Simulation summary

formula  system  theory  remark  result
surface reaction Co(tmeda)Cl2(a) + Si(a) → Co(tmeda)Cl(a) + SiCl(a) on a Co(0001) slab  tmeda: tetramethylethylenediamine  harmonic transition-state theory on RPBE//rev-vdW-DF2  a pose with a barely broken bond is lower; close to its periodic image, so may depend on the cell's size; only an estimate, as no saddle converged; further bonds break past the saddle  log10 of the backward rate constant in s⁻¹ (300 °C, per site at unit coverages) 5.9
adsorbed CH3CH2I → adsorbed CH3CHI + adsorbed H on Ru(0001) bearing 3.1 Me-amd ligands per nm²  1.59 nm² cell, Me-amd: N,N'-dimethylacetamidinate  harmonic transition-state theory on RPBE//rev-vdW-DF2  the barrier may be too high, as the path starts above the reactants' lowest state; further bonds break past the saddle  log10 of the backward rate constant in s⁻¹ (300 °C, per site at unit coverages) 9.7; log10 of the reaction probability per collision from the gas (300 °C, if the layer doesn't block it) -34.4